DFT results

- HfSnS4, isolated sheet, constrained to the TiSnS4 lattice: DFT-PBE electron affinity 6.17 eV
- stannite-type copper manganese tin selenide, sheared by +3.6% between the [001] and [100] axes: DFT-PBEsol net moment 0.59 μB per atom